First-principles data

DFT-LDA predicts that a LaAu2ZnAl2(11-20) slab (space group P-3m1) (slab thickness = 8.8 Å) (remark: doubtful: it includes the strain energy of another functional's geometry) has a surface energy of 1.23 J/m2. DFT (PBEsol) gives BaSr2In (space group P4mm) a volume of 44.1 Å³/atom. DFT (PBEsol) predicts that La3As2S (space group Immm) has a bulk modulus of 77 GPa. HSE06 hybrid DFT gives neutral Cl_As (site 1 of 2) in Ba4As2ClI (space group P2/m) (cell size N_atoms = 32) a computed widest gap near the Fermi level of 1.681 eV and a computed gap between filled and empty levels of 0.000 eV. HSE06 hybrid DFT predicts that the (101) surface of Ta4IrCo (space group P4/mcc) (3.9 Å film) has a computed band gap of 0.00 eV. SevenNet-l3i5 (machine-learned potential) gives Ga_Ge (next to 4 Ni, 1 Pd and 4 Pt) in PdPtNi2Ge2 (space group P4mm) (1-in-8 replacement) a substitution energy of -0.17 eV. r2SCAN meta-GGA gives BaIr (space group Pnma) (remark: doubtful) a lattice constant a of 9.046 Å and a lattice constant c of 5.873 Å. HSE06 hybrid DFT predicts that the (110) surface of CdGeN2 (space group I-42d) (5.2 Å film) has a computed band gap of 2.13 eV. DFT (PBEsol) predicts that a Zr2Zn3(1 0 0) slab (space group P4/mbm) (slab thickness = 6.5 Å) has a computed band gap of 0.00 eV. HSE12s+SOC gives a HfWN(11-20) slab (space group P3m1) (slab thickness = 6.2 Å) a density of states within about 0.2 eV of the Fermi level of 0.325 states/eV per atom. DFT (PBEsol) predicts that TaV2Ru (space group F-43m) has an energy of formation of -0.24 eV/atom. HLE17 predicts that Sc3Ti5N8 (space group R-3m) has a density of states within about 0.4 eV of the Fermi level of 0.431 states/eV per atom. DFT (PBEsol) gives Ti5In (space group P-62m) an energy of formation of -0.08 eV/atom. r2SCAN meta-GGA predicts that calcium stannate (space group R-3) has an energy of formation of -2.49 eV/atom. r2SCAN meta-GGA predicts that a TiV2Mn(1 0 0) slab (space group Immm) (slab thickness = 4.4 Å) (remark: doubtful) has a net moment of 1.29 μB/atom. r2SCAN meta-GGA predicts that neutral V_O (next to 4 Mg and 2 Ni) in Mg6CrNiO8 (space group P4/mmm) (cell size N_atoms = 32) has a mean outward shift of the defect site's first shell of neighbours of -0.047 Å and a largest shift of a host atom of 0.212 Å. r2SCAN meta-GGA predicts that F substituting for S (6-fold site) in V3S4 (space group P63/m) (1 in 16) has a lattice constant a of 9.075 Å, a lattice constant c of 3.217 Å, a mean distance from the doped site to its 6 nearest neighbours of 2.528 Å and a change in volume per atom of -0.808 %. HSE06 hybrid DFT predicts that a Ga5NPAs3(0 1 0) slab (space group Cm) (slab thickness = 3.8 Å) has a computed band gap of 2.77 eV. r2SCAN+D3(BJ)-ATM gives a 2D form of Zr2TaSe5Te (space group Cm) (2-layer-thick film) (remark: doubtful) a work function of 5.04 eV. MACE-MPA-0 (machine-learned potential) gives a Mg3Y3Au2Ga(10-10) slab (space group P-62m) (slab thickness = 6.6 Å) a surface energy of 1.01 J/m2. DFT (PBEsol) predicts that Zr3Sc5Fe2Co6 (space group C2) (remark: doubtful: it relaxed to a cell whose proportions differ from the given one's by over 8%) has a volume of 14.9 Å³/atom. DFT (PBEsol) gives FeCo2 (space group P-3m1) a density of states within about 0.4 eV of the Fermi level of 1.067 states/eV per atom, a spin polarisation near the Fermi level of -68.11 % and a largest spin moment on one atom of 2.687 μB. DFT (PBEsol) predicts that Pd_Rh in Ir4Rh (space group C2/m) (1-in-6 replacement) has a substitution energy of 0.47 eV. vdW-DF2 predicts that Cd_Mg in Mg2LaZn3 (space group P6/mmm) (1-in-12 replacement) has a substitution energy of 0.20 eV. TASK gives a SrPS4(1 1 0) slab (space group P-1) (slab thickness = 10.8 Å) an electron affinity of 3.19 eV. r2SCAN+rVV10 predicts that P substituting for Se (site 2 of 5) in Cd7ZnSe5Te3 (space group Pm) (1 in 10) (remark: doubtful: it includes the strain energy of another functional's geometry) has a substitution energy of 2.04 eV. PBEsol+DMFT predicts that Ca_Y in YHfCo4 (space group F-43m) (1-in-4 replacement) has a largest lasting moment of a d shell in the paramagnet of 0.329 μB and a largest instantaneous moment of a d shell of 1.499 μB. r2SCAN meta-GGA gives Au_Sn in SrSn2As2 (space group R-3m) (1-in-14 replacement) a lattice constant a of 4.222 Å, a lattice constant c of 27.12 Å, a mean distance from the doped site to its 3 nearest neighbours of 2.555 Å and a change in volume per atom of -0.395 %. HSE12s gives the (100) surface of B19 TiAu (space group Pmma) (9.2 Å film) a computed band gap of 0.00 eV. DFT (PBEsol) gives a Ca2RhF8(0 0 1) slab (space group C2/m) (slab thickness = 12.7 Å) (remark: doubtful: two programs disagree under PBEsol) a net moment of 0.09 μB/atom. HSE06 hybrid DFT predicts that the (100) surface of Pb4SnSe2Te3 (space group I4mm) (6.7 Å film) has an electron affinity of 3.96 eV. HSE06 hybrid DFT gives RbMgRhCl6 (space group P312) a lattice constant a of 6.313 Å and a lattice constant c of 7.451 Å.